wurtzite GaN with Ca on 8.33% of the cation sites and Nb on 4.17% of the cation sites, stress-free, one quasi-random Ga42Ca4Nb2N48 cell, single domain | r2SCAN meta-GGA (remark: the same calculation in r2SCAN+rVV10 missed its lab check) | d33: 4.4 pm/V | d31: -2.0 pm/V | d15: -3.3 pm/V | substrate-clamped piezoelectric response d33,f along c: 3.04 pm/V
polar orthorhombic (Pca21) Hf0.5Zr0.5O2 with Eu on 12.5% of the cation sites and compensating vacancies on 3.12% of the O sites, zero stress, single Hf14Zr14Eu4O62 SQS, single domain, axis 1 ∥ long axis, axis 3 ∥ P (fluorite reference) | r2SCAN meta-GGA (remark: not checked against measurements) | d33: -0.9 pm/V | d31: 0.7 pm/V | d32: -3.0 pm/V | d15: 2.7 pm/V | d24: 9.5 pm/V | substrate-clamped piezoelectric response d33,f along c: -1.73 pm/V
polar orthorhombic (Pca21) HfO2 with Mg on 3.12% of the cation sites and Mo on 3.12% of the cation sites, stress-free, one quasi-random Hf30MgMoO64 cell, single domain, axis 1 the long one and 3 along the polarization as counted from fluorite | r2SCAN meta-GGA (remark: not checked against measurements) | d33: -1.7 pm/V | d31: -6.7 pm/V | d32: -1.7 pm/V | d15: -4.8 pm/V | d24: 7.0 pm/V | substrate-clamped piezoelectric response d33,f along c: -3.73 pm/V
HfO2 in the polar orthorhombic Pca2_1 structure with Mg replacing 3.12% of the cations and O vacancies on 1.56% (compensating) and 1.56% (uncompensated) of the O sites, zero stress, single Hf31MgO62 SQS, single domain, axis 1 ∥ long axis, axis 3 ∥ P (fluorite reference) | DFT (PBEsol) (remark: not checked against measurements) | d33: -2.2 pm/V | d31: -2.1 pm/V | d32: -1.9 pm/V | d15: -2.4 pm/V | d24: 8.3 pm/V | substrate-clamped piezoelectric response d33,f along c: -3.44 pm/V
Hf0.5Zr0.5O2:(Y,P) in the polar Pca2₁ phase, on 3.12% and 3.12% of cation sites respectively, zero stress, single Hf15Zr15YPO64 SQS, single domain, axis 1 ∥ long axis, axis 3 ∥ P (fluorite reference) | DFT (PBEsol) (remark: not checked against measurements) | d33: -1.6 pm/V | d31: -3.2 pm/V | d32: -2.5 pm/V | d15: -2.3 pm/V | d24: 9.1 pm/V | substrate-clamped piezoelectric response d33,f along c: -3.58 pm/V
Hf0.5Zr0.5O2:(La,P) in the polar Pca2₁ phase, on 3.12% and 3.12% of cation sites respectively, zero stress, single Hf15Zr15LaPO64 SQS, single domain, axis 1 ∥ long axis, axis 3 ∥ P (fluorite reference) | r2SCAN meta-GGA (remark: not checked against measurements) | d33: -1.3 pm/V | d31: -5.0 pm/V | d32: -2.1 pm/V | d15: -3.0 pm/V | d24: 8.0 pm/V | substrate-clamped piezoelectric response d33,f along c: -3.56 pm/V
wz-ZnS with a cation-site Mg concentration of 41.7%, fully relaxed, single Zn28Mg20S48 SQS, single domain | r²SCAN+rVV10 (remark: not checked against measurements) | d33: 5.5 pm/V | d31: -2.9 pm/V | d15: -7.5 pm/V | substrate-clamped piezoelectric response d33,f along c: 3.31 pm/V
polar orthorhombic (Pca21) Hf0.5Zr0.5O2 with Gd on 6.25% of the cation sites, Ge on 3.12% of the cation sites and compensating vacancies on 1.56% of the O sites, stress-free, one quasi-random Zr15Hf14Gd2GeO63 cell, single domain, axis 1 the long one and 3 along the polarization as counted from fluorite | DFT-LDA (remark: not checked against measurements; functionals disagree widely) | d33: -2.6 pm/V | substrate-clamped piezoelectric response d33,f along c: -3.61 pm/V